First-principles data

According to TPSS, rhombohedral strontium disilicide (SrSi2) (space group R-3m, no. 166) (remark: doubtful: it includes the strain energy of another functional's geometry) has an energy relative to the I41/amd structure of 15.31 meV/atom.
At the RPA@r2SCAN level, scheelite-type yttrium orthovanadate (space group I41/a, no. 88) shows an energy relative to the I41/amd structure of 14.62 meV/atom.